Computed values

At the PBEsol on rescaled r²SCAN geometries level, a suspended (110)-oriented film, 1.05 nm in thickness, of RuAl (ruthenium monoaluminide) [Pm-3m] (5 atomic layers, with 7.9 N atoms/nm² adsorbed in an ordered layer on the top face, 300 K, current along [1-10]) (remark: not checked against measurements; functionals differ widely on its moments) shows a G_ball/W of 7.29 G₀/nm, a Sharvin conductance per unit cross section G_Sh/A of 0.537 ×10¹⁵ S/m², a ratio of ballistic conductance per cross-sectional area to that of the bulk of 0.392, a σ/σ_bulk in the constant relaxation time approximation with τ = τ_bulk of 0.193 and a ballistic conductance normalized to the clean-film value in the same crystallographic direction of 0.582.